## triclinic Sn4Cu5Au (P1), neutral copper interstitial (Cu_i), 30-atom cell
DFT (PBEsol) results
electronic DOS in a window of about ±0.4 eV centered on the Fermi energy: 0.323 states/eV per atom

## monoclinic Zr4AsSeS4 (Cm)
DFT (r2SCAN) results
ρ: 4.903 g/cc
mean nearest-neighbour (NN) spacing: 2.584 Å
lattice constant a: 16.10 Å
b-axis lattice constant: 3.724 Å
cell length c: 7.489 Å
interaxial angle β in the conventional cell: 102.5 deg

## orthorhombic IrY4Si7 (Cmcm), far pair
r2SCAN+rVV10 results
remark: doubtful
electronic DOS in a window of about ±0.4 eV centered on the Fermi energy: 0.324 states/eV per atom

## trigonal Y3As2Bi (P-3m1)
r2SCAN+SOC results
remark: doubtful: it includes the strain energy of another functional's geometry
ΔE_f: -1.58 eV atom⁻¹